BiO<sub>6</sub>Ra<sub>2</sub>Ta [C2, monoclinic] / hybrid DFT (HSE06) / magnetic moment per atom 0.0 Bohr magnetons per atom
VO2F [Pm] / r2SCAN+U+rVV10 / magnetic moment per atom 0.0 Bohr magnetons per atom
Sr2FeRhO6 [C2/m] / r2SCAN+U / magnetic moment per atom 0.7 Bohr magnetons per atom
Br<sub>2</sub>Cu<sub>3</sub>O<sub>4</sub>Sr<sub>2</sub> [I4/mmm, tetragonal] / DFT-PBE / magnetic moment per atom 0.0 Bohr magnetons per atom
BeNNa [P6<sub>3</sub>/mmc, hexagonal] / r2SCAN+rVV10 / magnetic moment per atom 0.0 Bohr magnetons per atom
Mo<sub>5</sub>Sm<sub>6</sub>Te<sub>28</sub> [Cm, monoclinic] / DFT (r2SCAN) (remark: 4f moments left out) / magnetic moment per atom 0.0 Bohr magnetons per atom
BFeTi [P-62m, hexagonal] / DFT-PBE / magnetic moment per atom 0.0 Bohr magnetons per atom
GdIr [Pm-3m, cubic] / DFT (r2SCAN) / magnetic moment per atom 3.4 Bohr magnetons per atom